DFT results

When Ba2Pt2RhAuB4 in C222 is calculated with HSE06 hybrid DFT, the lowest optical phonon frequency at Γ (imaginary shown as negative) is 48.23 cm-1.
When cubic NbIrPb in F-43m, no. 216 is calculated with r2SCAN+SOC, the direction-averaged hole mass m_h (harmonic mean) is 0.351 m0.
When monoclinic La2NiPtSi2 in Pc, no. 7 is calculated with SCAN+rVV10, the mean density of states in a window of roughly ±0.4 eV centred on E_F is 0.671 states/eV per atom and the enthalpy of mixing ΔH_mix from the I41md end members LaNiSi and LaPtSi is 0.647 meV/atom.
When orthorhombic Sc2AgGa3 in Pmm2, no. 25 (at a pressure of 16 GPa) is calculated with DFT (PBEsol), the mean density of states in a window of roughly ±0.2 eV centred on E_F is 0.536 states/eV per atom.
When monoclinic Sc2TiGeO7 in Cm, no. 8 is calculated with PET-OMAD-S (machine-learned potential), the Debye temperature from elastic wave velocities is 514.2 K.
We ran vdW-DF3-opt2 on InB2AlN4 in I-4 and found that its direction-averaged hole mass m_h (harmonic mean) is 1.232 m0.
We ran GW (G₀W₀@PBEsol) on Cs2Bi2O5 in P1 (-2.25% uniaxial strain along [100], other dimensions held) and found that its calculated band gap is 3.19 eV.
When monoclinic In2Br4ICl in Cm, no. 8 is calculated with MACE-MPA-0+D3(BJ) (machine-learned potential), the incompressibility is 12 GPa.
When tetragonal Mn2InGe in P4/mmm, no. 123 is calculated with r2SCAN meta-GGA (remark: doubtful: it relaxed to a cell whose proportions differ from the given one's by over 8%), the formation energy is 0.02 eV/atom.
When rhombohedral Sc2YAlO6 in R-3, no. 148 is calculated with HSE06+BSE, the binding energy of the lowest Q = 0 exciton is 0.913 eV, the E_X (lowest bright state) is 5.409 eV and the n at 589 nm including e–h interaction is 2.086.
We ran rVV10 on rhombohedral TiBr2 (titanium(II) bromide) in R3m, no. 160 and found that its V/N is 23.3 A^3/atom.
When LiPd2Si in Fm-3m is calculated with HISS, the calculated band gap is 0.00 eV.
When rhombohedral Y2LuAlS6 in R3, no. 146 is calculated with r2SCAN meta-GGA, the electron effective mass is 1.03 m0.
We ran r2SCAN meta-GGA on triclinic ZnSiO3 (zinc metasilicate) in P-1, no. 2 and found that its density ρ is 3.788 g/cm^3, its average nearest-neighbour interatomic distance is 1.706 Å, its lattice parameter along the a axis is 4.910 Å, its unit-cell edge length b is 5.193 Å, its unit-cell parameter c is 5.672 Å and its mean Si-site bond distance (CN = 5) is 1.727 Å. Measurements on ZnSiO3 (ilmenite, R-3) find a density of 5.253 g/cm³ (X-ray density, powder X-ray diffraction).
We ran GW (G₀W₀@PBE) on GeS2 in I-42d and found that its calculated direct gap E_g,dir is 4.039 eV.
We ran PET-OMAD-S (machine-learned potential) on rhombohedral Sn4P7N in R3, no. 146 and found that its V/N is 19.6 A^3/atom.